Computed values

We ran DFT (PBEsol) on the point defect In_Sn (site 1 of 2) in YRu₄Sn₆ in I4̄2m (1 in 18) and found that its density of states within about 0.4 eV of the Fermi energy is 0.663 states/eV per atom.
We ran DFT (LDA) on the point defect Ti_Ta in TaNb₂AlB₈ in P6/mmm (1 in 4) and found that its density of states within about 0.4 eV of the Fermi energy is 0.250 states/eV per atom.
When Ba₄InO in I4₁/a is calculated with vdW-DF, the density of states within about 0.4 eV of the Fermi energy is 0.925 states/eV per atom.
We ran HISS on the point defect Scᵢ× in Sc₅Sb₄Se in Immm (30-atom cell) and found that its density of states within about 0.4 eV of the Fermi energy is 0.356 states/eV per atom.
When the point defect Hᵢ× in La₅Ga₂Sn in I4/mcm (32-atom cell) is calculated with DFT (r2SCAN), the density of states within about 0.4 eV of the Fermi energy is 0.927 states/eV per atom.
We ran DFT (PBEsol) on Sn2GePb in C2/m and found that its density of states within about 0.4 eV of the Fermi energy is 0.201 states/eV per atom.
We ran DFT (PBEsol) on Ta2AuAl in P4/mmm and found that its density of states within about 0.4 eV of the Fermi energy is 0.541 states/eV per atom.
When the point defect v_Sn× (4-fold site) in Pd₂Sn₄Sb in R3̄m (28-atom cell) is calculated with OFR2, the density of states within about 0.4 eV of the Fermi energy is 0.457 states/eV per atom.
We ran hybrid DFT (HSE06) on the point defect P_O (next to 2 Ta) in Ba₂TaRuO₆ in P4/mmm (1 in 24) and found that its density of states within about 0.4 eV of the Fermi energy is 0.083 states/eV per atom, its spin polarization ratio near the Fermi energy is -92.63 %, its M_tot per cell is 5 Bohr magnetons and its maximum site-projected spin moment is 0.833 Bohr magnetons.
We ran DFT (PBEsol) on the point defect Oᵢ× in Pt₈Au in I4/mmm (27-atom cell) and found that its density of states within about 0.4 eV of the Fermi energy is 1.319 states/eV per atom.
When Al substituting for Fe (next to 4 Fe and 8 Pt) in Fe3Pt5 in C2/c (1 in 12) is calculated with DFT (PBEsol), the density of states within about 0.4 eV of the Fermi energy is 0.839 states/eV per atom, the spin polarization ratio near the Fermi energy is -39.60 %, the M_tot per cell is 39.73 Bohr magnetons and the maximum site-projected spin moment is 3.086 Bohr magnetons.
We ran r²SCAN+SOC on YPtSi in Pnma and found that its density of states within about 0.4 eV of the Fermi energy is 0.372 states/eV per atom.
We ran hybrid DFT (HSE06) on vanadium substituting for niobium (site 1 of 3) in Nb₃MoAl₂C₂ in P3m1 (1 in 12) and found that its density of states within about 0.4 eV of the Fermi energy is 0.309 states/eV per atom.
When Ta4Nb2C5 in C2/m is calculated with BEEF-vdW, the density of states within about 0.4 eV of the Fermi energy is 0.351 states/eV per atom.
When Ti5Nb3C2N6 in Pm is calculated with DFT (PBEsol), the density of states within about 0.4 eV of the Fermi energy is 0.390 states/eV per atom.
When Ni6ZnAl8 in R-3 is calculated with hybrid DFT (HSE06), the density of states within about 0.4 eV of the Fermi energy is 0.238 states/eV per atom.